DFT-r2SCAN run on Hf₂WSi₂ (P4/mbm), (100) surface, 16.5 Å film finished: density of states within about 0.2 eV of the Fermi level = 0.551 states/eV per atom
HISS run on Sb3Te2Se2 (C2/m), (001) surface, 14.3 Å film (remark: doubtful: it includes the strain energy of another functional's geometry) finished: surface energy = 0.07 J/m²
DFT-HSE06 run on TiTaGe (P31m) finished: density of states within about 0.4 eV of the Fermi level = 0.540 states/eV per atom
DFT-PBEsol run on M'-GdTaO₄, W replacing Gd, 1 in 4 finished: calculated widest gap near the Fermi level = 2.865 eV, calculated gap between filled and empty levels = 0.269 eV
DFT-r2SCAN run on Zr₂B (R3m), (112̄0) surface, 4.8 Å film (remark: doubtful: the cells may differ in a second way, such as a distortion that only some of them made, so their differences needn't come from the stated change) finished: surface energy = 2.08 J/m²
SG4 run on ordered PdIn₀.₇₅Al₀.₂₅ (R3), Cd replacing In, 1 in 12 finished: density of states within about 0.4 eV of the Fermi level = 0.352 states/eV per atom
DFT-PBEsol run on NaO (P63/mmc), (11-20) surface, 5.5 Å film finished: surface energy = 0.76 J/m²
r2SCAN+rVV10 run on TiVW₄N₆ (Pm), O replacing N (site 4 of 6), 1 in 12 finished: substitution energy = -0.08 eV
r2SCAN+rVV10 run on YSc₄AlN₆ (Pm), Sn replacing Sc (site 4 of 4), 1 in 16 (remark: doubtful: it includes the strain energy of another functional's geometry) finished: substitution energy = 5.15 eV
r2SCAN+rVV10 run on InMnVF₆ (P312) (remark: doubtful: the run may have ended in a false, metastable or unconverged electronic or spin state) finished: calculated widest gap near the Fermi level = 2.298 eV, calculated gap between filled and empty levels = 0.000 eV
DFT-r2SCAN run on LaZn₅Ga₇ (C2), neutral Zn vacancy (next to 6 Ga and 4 Zn), 26-atom cell finished: mean outward shift of the defect site's first shell of neighbours = -0.119 Å, largest shift of a host atom = 0.316 Å
PBEsol+DMFT run on RuGeSi (P4/nmm), (001) surface, 5.4 Å film finished: largest lasting moment of a d shell in the paramagnet = 0.062 μB, largest instantaneous moment of a d shell = 1.417 μB, mass enhancement of the quasiparticles = 1.060